- Ga2C in P63/mmc: HSE12+SOC (remark: doubtful) calculated band gap 0.47 eV